When a thin (100)-oriented layer of V$_{2}$MnPd$_{8}$ (~13 Å thick, indexed on the ordered crystal's axes) is calculated with r2SCAN meta-GGA, the average DOS within approximately ±0.2 eV of the Fermi level is 0.690 states/eV per atom, the DOS spin polarization near E$_{F}$ is 42.28 % and the largest atomic spin magnetic moment is 4.310 Bohr magnetons.
When a V$_{\mathrm{Nb}}$[0] center in hexagonal Nb$_{2}$RhAl$_{3}$ [P6$_{3}$/mmc] (36-atom supercell) is calculated with TASK, the average DOS within approximately ±0.4 eV of the Fermi level is 0.529 states/eV per atom.
We ran SCAN on trigonal LiRhSe$_{2}$ [P-3m1] and found that its median optical transition energy is 2.622 eV.
When an In$_{\mathrm{Cd}}$ center in zinc-blende cadmium selenide [F-43m] (1 of 16 replaced) is calculated with HSE06 hybrid DFT, the calculated widest band gap in the vicinity of the Fermi level is 1.118 eV and the largest atomic spin magnetic moment is 0.065 Bohr magnetons. As measured, undoped CdSe (zincblende, F-43m) has a band gap of 1.7 eV (300 K).
We ran PET-MAD-S 1.6 (machine-learned potential) on tetragonal MoIr$_{2}$Rh$_{4}$Ga [P4/mmm] and found that its volume per atom is 14.0 A^3/atom.
When orthorhombic AuCu$_{4}$Mg$_{3}$Zn [Fmm2] is calculated with SevenNet-l3i5 (machine-learned potential), the transverse sound velocity v$_{t}$ of the polycrystalline aggregate is 1.771 km s⁻¹ and the θ$_{D}$ from the mean sound velocity is 241.0 K.
When tetragonal BaIr$_{4}$In$_{6}$ [I-42m] is calculated with PET-MAD-S 1.6 (machine-learned potential), the ΔH$_{f}$ is -0.35 eV atom⁻¹.
When a Sb$_{\mathrm{Te}}$ center (site 5 of 5) in trigonal Hf$_{3}$STe$_{5}$ [P3m1] (1 of 20 replaced) is calculated with r2SCAN+D3(BJ), the lattice parameter a is 3.895 angstrom, the lattice constant c is 19.90 angstrom, the mean dopant–neighbour distance over the 3 closest atoms is 2.933 angstrom and the change in cell volume per atom is -0.833 %.
When a V$_{\mathrm{C}}$[0] center in niobium indium carbide MAX phase (32-atom supercell, elemental reference states) is calculated with r2SCAN+rVV10 (remark: doubtful: it includes the strain energy of another functional's geometry), the defect formation enthalpy ΔH$_{f}$ is 2.39 eV.
We ran DFT (PBEsol) on a Sb$_{\mathrm{Ti}}$[0] center in trigonal Zr$_{3}$TiSb$_{2}$As$_{2}$ [P3m1] (32-atom supercell, elemental reference states) and found that its defect formation enthalpy ΔH$_{f}$ is 3.59 eV.
We ran DFT (PBEsol) on tetragonal Ba$_{2}$ScO$_{4}$ [I4/mmm] and found that its elastic stiffness c33 is 172.2 GPa, its elastic stiffness c44 is 40.49 GPa, its Voigt-Reuss-Hill Poisson ratio ν$_{VRH}$ is 0.290, its longitudinal wave velocity of the polycrystalline aggregate is 5.425 km s⁻¹, its transverse sound velocity v$_{t}$ of the polycrystalline aggregate is 2.949 km s⁻¹ and its θ$_{D}$ from the mean sound velocity is 388.1 K.
When a Sb$_{\mathrm{In}}$[0] center (site 4 of 4) in rhombohedral In$_{4}$Ga$_{3}$As$_{6}$Sb [R3m] (42-atom supercell, elemental reference states) is calculated with r2SCAN+D4 (remark: doubtful: it includes the strain energy of another functional's geometry), the defect formation enthalpy ΔH$_{f}$ is 2.16 eV.